Calculated properties

| Formula | Symmetry | Functional | Result |
|---|---|---|---|
| ZrTaV2Se6 | C2/m | r2SCAN+rVV10 | magnetization M 0.00 μ_B/atom |
| LuVO3 | Pnma | r2SCAN+DMFT at 600 K | smaller of the magnetic-ion shares of the valence and conduction band edge states in DMFT, taken as 0 when no gap exists or a wide band sets it 84 % |
| Rb2Li10Ca7B48F12 | P4/mmm | r2SCAN+rVV10 | E_form -1.23 eV atom⁻¹ |
| AlSi3N5 | P2_1/m | DFT-r2SCAN | D_calc 3.13 g/cm³; E_compound − E_competing phases 55 meV atom⁻¹; crystal binding energy relative to isolated atoms 5.92 eV atom⁻¹ |